Simulation summary

An O atom (bonded to 1 In and 2 Zn; 3.43 Å from the defect) at an O vacancy (charge 0; the missing O was bonded to 1 In, 1 Ga and 2 Zn; nearest metals Ga at 1.7 Å, In at 1.9 Å, Zn at 2.4 Å, Zn at 2.9 Å and Zn at 2.9 Å) in amorphous mixed oxide of indium, gallium and zinc in the atomic proportions 3:1:2 was studied in DFT-r2SCAN (remark: not checked against measurements; a learned potential made the glass; includes a lasting rearrangement of the glass; with the core hole its sign may differ), where its initial-state oxygen 1s core-electron binding energy minus its mean value in the film without defects equals -0.88 eV and its initial-state oxygen 1s core-electron binding energy minus that of the same atom without the defect equals -0.43 eV.
An In atom (neighbours O at 2.05, 2.06, 2.14, 2.23 and 2.25 Å; nearest metal Zn at 3.09 Å; 4.46 Å from the defect) at an O vacancy holding two H (charge +1; as two H on metals; the missing O was bonded to 2 In and 1 Zn; nearest metals Zn at 1.8 Å, In at 2.1 Å, In at 2.2 Å, In at 3.2 Å and In at 3.4 Å) in amorphous In-Zn oxide (In:Zn = 1:1) was studied in LAK on r2SCAN geometries (remark: a learned potential made the glass; the structure isn't a minimum in HSE06; this form is never the stable one in HSE06), where its site-projected s spin magnetisation (PAW sphere) equals -0.001 electrons, its np↑ − np↓ within the atomic PAW sphere equals -0.001 electrons and its d spin density integrated over the atom's PAW sphere equals 0.001 electrons.